[r²SCAN] orthorhombic Ir5Si3 [Pbam, No. 55]: bulk modulus = 252 GPa
[r²SCAN] tetragonal Ta2WPd [P4/nmm, No. 129]: bulk modulus = 231 GPa
[r2SCAN+U+rVV10] trigonal Ta2MoO6 [P-31m, No. 162]: bulk modulus = 198 GPa
[r2SCAN+rVV10] cubic Sc2OsSi [F-43m, No. 216]: bulk modulus = 159 GPa
[r²SCAN] rhombohedral Mo6PtZn3N2 [R32, No. 155]: bulk modulus = 258 GPa
[r²SCAN] triclinic In8ZrRu(BO3)10 [P-1, No. 2]: bulk modulus = 176 GPa
[r2SCAN+rVV10] rhombohedral barium superoxide (Ba(O2)2) [R-3m, No. 166]: bulk modulus = 62 GPa
[r²SCAN] orthorhombic KGdOF2 [Pnma, No. 62]: bulk modulus = 67 GPa
[r²SCAN] PtZn3 [I4/mmm]: bulk modulus = 149 GPa
[GGA-PBEsol] cubic Sc3Zn2AlN [Fd-3m, No. 227]: bulk modulus = 114 GPa
[r²SCAN] tetragonal BaMgSi [P4/nmm, No. 129]: bulk modulus = 36 GPa
[r2SCAN+U] orthorhombic dilithium cuprate (Li2CuO2) [Immm, No. 71]: bulk modulus = 100 GPa
[r²SCAN] Ba6Ge5N2 [Pmmn]: bulk modulus = 39 GPa
[r²SCAN] tetragonal BaPdSnS4 [I4/mcm, No. 140]: bulk modulus = 32 GPa
[r²SCAN] orthorhombic Fe2Ga5Si [Pnnm, No. 58]: bulk modulus = 120 GPa
[r²SCAN] trigonal Pd5Te6 [P-31m, No. 162]: bulk modulus = 77 GPa
[r2SCAN+rVV10] CdZr3Se3S4 [R-3]: bulk modulus = 42 GPa
[r²SCAN] monoclinic HfSi2O6 [C2/c, No. 15]: bulk modulus = 106 GPa
[r2SCAN+U] monoclinic BaV(PO4)2 [C2/m, No. 12]: bulk modulus = 69 GPa
[r2SCAN+rVV10] tetragonal Zn3Ga2Ge3As8 [P-4, No. 81]: bulk modulus = 73 GPa
[r2SCAN+U] triclinic CuMg8Mn7O24 [P-1, No. 2]: bulk modulus = 179 GPa
[r²SCAN] rhombohedral Ca6La14BeSn7O42 [R3, No. 146]: bulk modulus = 110 GPa
[r²SCAN] monoclinic Lu3C2 [C2/m, No. 12]: bulk modulus = 88 GPa
[r²SCAN] Nb3IrB4 [P-6m2]: bulk modulus = 278 GPa